formula  symmetry  theory  result
CaYNiGa₂Si  I4̄m2, tetragonal  r2SCAN meta-GGA  formation energy -0.69 eV/atom
HfTa₂O₇  Pnma, orthorhombic  HSE06 hybrid DFT  calculated least direct gap 4.76 eV
SmYV2O6  P21/m  r2SCAN meta-GGA  volume 11.4 Å³/atom
Sc₆Nb₃C₈  P1̄, triclinic  r2SCAN meta-GGA  volume 12.8 Å³/atom